MACE-MPA-0 (machine-learned potential) run on trigonal In3PAsSb in P3m1, no. 156 finished: heat of formation = -0.2 eV atom⁻¹
r²SCAN run on trigonal ordered Hg0.5Zn0.5Se0.5Te0.5 in P3m1, no. 156 finished: heat of formation = -0.4 eV atom⁻¹
PET-OMat-S (machine-learned potential) run on orthorhombic Hg3SSeTe in Imm2, no. 44 finished: heat of formation = -0.1 eV atom⁻¹
PBE+D3(BJ) run on trigonal ordered InSe0.625S0.375 in P3m1, no. 156 finished: heat of formation = -0.5 eV atom⁻¹
LDA run on PbHfO3 in P4mm finished: heat of formation = -2.9 eV atom⁻¹
GGA-PBEsol run on tetragonal Sn2LaNaO6 in I-42m, no. 121 finished: heat of formation = -2.2 eV atom⁻¹
optB88-vdW run on hexagonal Ru3ZrB2 in P6/mmm, no. 191 (remark: doubtful: it includes the strain energy of another functional's geometry) finished: heat of formation = -0.4 eV atom⁻¹
GGA-PBEsol run on hexagonal MoHfS4 in P-6m2, no. 187 (remark: doubtful: it includes the strain energy of another functional's geometry) finished: heat of formation = -1.1 eV atom⁻¹
PET-OMat-S (machine-learned potential) run on ordered Zr0.5Ti0.5Te0.75Se1.25, two-dimensional structure finished: heat of formation = -1.0 eV atom⁻¹
PBE+U run on orthorhombic Cr2KO4 in Pnma, no. 62 finished: heat of formation = -2.1 eV atom⁻¹
RPBE run on C15 ZrFe2 in Fd-3m (remark: doubtful: it includes the strain energy of another functional's geometry) finished: heat of formation = -0.2 eV atom⁻¹; vs measured: formation enthalpy -75 kJ/mol
r²SCAN run on tetragonal ZnSe in P4/nmm, no. 129 (remark: doubtful: it includes the strain energy of another functional's geometry) finished: heat of formation = -0.7 eV atom⁻¹; vs measured: ZnSe (F-43m): formation enthalpy -38 kcal/mol (298 K)
GGA-PBE run on trigonal MoTaN2 in P3m1, no. 156 (remark: doubtful: it includes the strain energy of another functional's geometry) finished: heat of formation = -0.4 eV atom⁻¹
PET-OMat-S (machine-learned potential) run on rhombohedral CuAgBr2 in R-3m, no. 166 finished: heat of formation = -0.3 eV atom⁻¹
PET-MAD-S 1.6+D3(BJ) (machine-learned potential) run on orthorhombic Zn2HgSeTe2 in Imm2, no. 44 finished: heat of formation = -0.5 eV atom⁻¹
optB88-vdW run on TaPt2Te6 in C2/m finished: heat of formation = -0.2 eV atom⁻¹
GGA-PBEsol run on rhombohedral ordered Mg0.5Hg0.5S in R3m, no. 160 finished: heat of formation = -0.8 eV atom⁻¹
GGA-PBE run on hexagonal Ni2TbDySb2 in P6_3/mmc, no. 194 finished: heat of formation = -0.8 eV atom⁻¹
PBE+D3(BJ) run on monoclinic PbSiBr6 in C2, no. 5 finished: heat of formation = -0.9 eV atom⁻¹
PBE+U run on tetragonal AlIn6Pt2Eu in I4/mmm, no. 139 finished: heat of formation = -0.4 eV atom⁻¹
GGA-PBE run on cubic Ir4ScLiO8 in F-43m, no. 216 finished: heat of formation = -1.0 eV atom⁻¹
WC run on Ta2O5 in Pbam (remark: doubtful: it includes the strain energy of another functional's geometry) finished: heat of formation = -2.8 eV atom⁻¹; vs measured: Ta2O5 (phase not stated): formation enthalpy -2060 kJ/mol
GGA-PBEsol run on monoclinic NiCo5Ir2 in C2/m, no. 12 finished: heat of formation = 0.0 eV atom⁻¹
GGA-PBE run on orthorhombic NbCrS4 in Cmmm, no. 65 (remark: doubtful: it includes the strain energy of another functional's geometry) finished: heat of formation = -0.6 eV atom⁻¹